Calculated properties

| compound | symmetry | case | method | density of states within about 0.2 eV of the Fermi energy [states/eV per atom] | spin polarization ratio near the Fermi energy [%] | maximum local spin moment [μ_B] |
|---|---|---|---|---|---|---|
| W<sub>2</sub>MoCrN<sub>4</sub>(010) surface | Cm, no. 8 | 4.2-Å-thick slab | r2SCAN | 0.323 | -10.03 | 1.374 |